| compound | symmetry | method | energy of formation [eV per atom] |
|---|---|---|---|
| BaSi2O2N2 | Pbcn, #60 | DFT-r2SCAN | -2.29 |
| Mg7Ga8SnSe12S8 | P3m1 | HSE06+D3 | -1.05 |
| KBaCa3Co8GaGe7 | I4mm | r2SCAN+rVV10 | -0.32 |
| Mg6Hf9N16 | C2/m, #12 | DFT-HSE06 | -1.57 |
| La2ZnO2Te2 | P42/nmc, #137 | DFT-r2SCAN | -2.50 |
| CsTi30Ga9C18O6 | P-62m | DFT-r2SCAN | -1.24 |
| Cr3Te4 | P-3m1 | r2SCAN+rVV10 | -0.41 |
| K2PbSi3O9 | P63/m, #176 | DFT-r2SCAN | -2.48 |
| Pd5ZnSe | P4/mmm, #123 | DFT-r2SCAN | -0.34 |
| Ta4GeC3 | R-3m, #166 | DFT-r2SCAN | -0.55 |
| Ca9Y2O12 | Cmcm, #63 | DFT-HSE06 | -3.13 |
| Mg9PdSi10P20 | P1, #1 | DFT-r2SCAN | -0.49 |
| NaNbO2 | P-6m2, #187 | DFT-r2SCAN | -2.45 |
| copper metaborate CuB2O4 | - | DFT-r2SCAN | -2.09 |
| CoNb2S6 | P-3m1, #164 | r2SCAN+rVV10 | -0.92 |
| IrPt5ZnAl | P4/mmm, #123 | DFT-r2SCAN | -0.48 |